| formula | case | method | remark | E_LUMO − E_vac for the upper half of the slab [eV] |
|---|---|---|---|---|
| (0001)-oriented GaN with OH (θ = 0.75) and H2O (θ = 0.25) preadsorbed on separate top Ga atoms, plus HF adsorbed at an areal density of 1.9 × 10¹⁴ cm⁻² | A = 1.05 nm² per surface cell | r²SCAN+rVV10 | a rebuilt layer, which a real surface needn't reach; the polar slab has an unscreened field; the starting surface has a lower form | -3.19 |